Computed values

PBE+D3(BJ) gives NbW2S4Se2 (space group Cm) a mean spacing of the layers of 6.015 Å.

PBE0 predicts that a Ca_Y center in CsY2CAs (space group P4mm) (under +1% of biaxial strain in the (001) plane (on the ordered crystal's own axes), 8.33% Ca) has a calculated gap between filled and empty levels of 1.060 eV, a net spin moment of the cell of 1 μB and a largest spin moment on one atom of 0.111 μB.

GGA-PBE gives a (110) film of InN (about 8 Å thick, with Al for the outermost In) a work function of 5.0 eV.

DFT-LDA gives a sheet of 2H-MoTe2 (space group P63/mmc) (1 layer) a hole mass (harmonic mean over directions) of 0.699 m_e.